DFT results

Calculations on a crystalline ZrN/Al2O3 stack, interfacial oxygen 7 nm⁻² with r²SCAN with HSE06 band edges (remark: a learned potential made the glass; doubtful) yield a p-type SBH of 3.406 eV. Calculations on a film of TiSi2(001) (Cmcm) on hexagonal CuAlO2(10-10) with r²SCAN+rVV10 with HSE06 band edges (remark: this method failed a lab check: a barrier's change between two metals on one substrate) yield an n-type SBH of 0.98 eV and a p-type SBH of 2.52 eV.